Computed values

At the RPBE on r²SCAN geometries level, substitutional Na on the Pd site in amorphous Pd80Si20 (mean value over the sites sampled) (remark: not checked against measurements; a learned potential made the glass; only 1 site gave a value; sites were chosen for an easy hop of the host's atom) shows a dopant–vacancy pair binding energy, adjacent Pd vacancy, positive if attractive of 0.56 eV.

At the r²SCAN level, palladium replacing zirconium in O6Pb2TiZr [R3m, no. 160] (remark: the spin is unsure) shows a number of unpaired electrons (q = 0) of 0.0, a number of unpaired electrons (q = -2) of 2 and a number of unpaired electrons (q = -4) of 0.0.

According to r²SCAN, antipolar orthorhombic (Pbca) HfO2 with Si on 6.25% of the cation sites and Ce on 6.25% of the cation sites (stress-free, one quasi-random Hf28Si2Ce2O64 cell) (remark: not checked against measurements) has a theoretical E_g (counting any defect levels) of 2.15 eV.

At the r²SCAN level, Co on Al's site in AuAl2 [Fm-3m] shows a Bader charge on Co of 0.31 e, a local magnetic moment on Co of 1.97 μB, a relaxation volume of -1.1 Å³, a shortest cobalt-gold distance of 2.64 Å and a shortest cobalt-aluminum distance of 2.88 Å.